First-principles data

| Formula | Space group | System | Method | Remark | Result |
|---|---|---|---|---|---|
| β-BaZrF₆ | - | (110) face, film thickness 6.3 Å | HSE06 | - | average nearest-neighbor distance 2.114 Å; vertical distance between the film's topmost and bottommost nuclei 5.442 Å; minimum atomic pair distance r_min 2.009 Å |
| Ti₂CrCN₂ | Immm | (010) face, film thickness 8.3 Å | r²SCAN | - | average nearest-neighbor distance 2.054 Å; vertical distance between the film's topmost and bottommost nuclei 6.520 Å; minimum atomic pair distance r_min 1.974 Å |
| MnFe₂Co₈Ni | Cmm2 | (010) face, film thickness 10.5 Å | GGA-PBEsol | - | average nearest-neighbor distance 2.416 Å; vertical distance between the film's topmost and bottommost nuclei 8.949 Å; minimum atomic pair distance r_min 2.397 Å |
| HgZnSeTe | P3m1 | (11-20) surface, 4.3 Å film | r²SCAN | - | average nearest-neighbor distance 2.525 Å; vertical distance between the film's topmost and bottommost nuclei 3.065 Å; minimum atomic pair distance r_min 2.374 Å |
| WAl | Fd-3m | (111) surface, 10.8 Å film | r²SCAN | - | average nearest-neighbor distance 2.612 Å; vertical distance between the film's topmost and bottommost nuclei 9.645 Å; minimum atomic pair distance r_min 2.581 Å |
| HfTi₄MoN₆ | C2/m | (100) face, film thickness 9.1 Å | r²SCAN | - | average nearest-neighbor distance 2.042 Å; vertical distance between the film's topmost and bottommost nuclei 7.675 Å; minimum atomic pair distance r_min 1.916 Å |
| SnGeSiO₆ | P312 | (11-20) face, film thickness 7.2 Å | HSE06 | doubtful: the cells may differ in a second way, such as a distortion that only some of them made, so their differences needn't come from the stated change | average nearest-neighbor distance 1.753 Å; minimum atomic pair distance r_min 1.611 Å |
| ScPdCuSn | F-43m | (110) face, film thickness 6.8 Å | r²SCAN | - | average nearest-neighbor distance 2.738 Å; vertical distance between the film's topmost and bottommost nuclei 4.740 Å; minimum atomic pair distance r_min 2.701 Å |